- V3Ir (Fm-3m), neutral Ir vacancy defect, simulation box of 32 atoms: r2SCAN mean density of states in a window of roughly ±0.4 eV centred on EF 0.701 states/eV per atom
- 6R-tantalum disulphide, substitutional Mo on the Ta site (site 1 of 2), 1 in every 8 substituted: HSE06+D3(BJ) (remark: doubtful: the cells may differ in a second way, such as a distortion that only some of them made, so their differences needn't come from the stated change) mean density of states in a window of roughly ±0.4 eV centred on EF 0.421 states/eV per atom